TaNi2Al3 in P4/mmm / HSEsol / density of electronic states g(E) within roughly 0.4 eV on either side of the Fermi level 0.286 states/eV per atom
MgCdZn4O6 in P3, Ga substituting for Zn (site 1 of 2), 1 in 12 / hybrid DFT (HSE06) / theoretical largest gap near EF 2.314 eV / theoretical energy separation between the highest filled and lowest empty states 0.000 eV